Si-doped m-ZrO2 (P21/c), 12.5 cat% Si, stress-free, one quasi-random Zr28Si4O64 cell by DFT-r2SCAN (remark: not checked against measurements; the monoclinic phase is strongly distorted; a more distorted form of the stress-free monoclinic phase is lower) => tr(ε∞)/3 4.68
Pca21-phase ZrO2 doped with 3.12% La and 3.12% Ga (cation-site basis) and containing 1.56% compensating O vacancies (O-site basis), stress-free, one quasi-random Zr30LaGaO63 cell by DFT-PBEsol (remark: not checked against measurements) => tr(ε∞)/3 5.49
polar orthorhombic (Pca21) HfO2 with Mg on 9.38% of the cation sites and compensating vacancies on 4.69% of the O sites, stress-free, one quasi-random Hf29Mg3O61 cell by r²SCAN+rVV10 (remark: not checked against measurements) => tr(ε∞)/3 4.54
silver-doped ZrO2, monoclinic P21/c polymorph, 6.25% cation-site substitution, 4.69% of O sites vacant as compensation, stress-free, one quasi-random Zr30Ag2O61 cell by DFT-r2SCAN (remark: not checked against measurements) => tr(ε∞)/3 4.83